DFT results

Within PBEsol at r²SCAN's lattice, carbon in an interstitial position paired with tin at a substitutional site in Si (Cs-symmetric defect, net charge +1) is found to have a mean bond length d_C–Si from the defect C to its 3 nearest Si atoms (64-atom host supercell, 1×1×1 k-mesh) of 1.807 Å.